DFT results

compound  system  theory  remark  absolute IR intensity A per cell (E-field perpendicular to the surface) [km/mol]
α-cristobalite SiO2(101) slab bearing 4.9 single silanols (≡Si-OH) per square nanometer of surface  band of the Ru-C stretch of CH bonded to two C and Ru (one mode per cell) at the reacting site after the step O-H* + RuCp2 → O-Ru(C5H5)* + CpH, cell area 1.6 nm²  rev-vdW-DF2  not checked against measurements; the product may have lower forms; less sure, as it couples to atoms that were held  0.2
clean Si(111)-2×2 with adatoms  band of the rock of SiH3 bonded to Si (4 modes per cell) at the reacting site after the step Si2H6(g) → SiH3* + SiH3* (at an adatom and the nearest rest atom (bare Si and bare Si)), cell area 1.5 nm²  rev-vdW-DF2  not checked against measurements; the product may have lower forms  0.1